Calculated properties

| compound | space group | functional | result |
|---|---|---|---|
| Ti₃NbC₄ (titanium niobium carbide) | Pm-3m, No. 221 | r2SCAN | volume 10.4 Å³ per atom |
| intermetallic Ca₃YPd₄ | Pm, No. 6 | r2SCAN | volumetric mass density 5.74 g/cc; E_hull (compound itself excluded from the hull) -9 meV per atom; cohesion energy 4.09 eV/atom; electronic DOS g(E_F) 0.33 per eV per atom |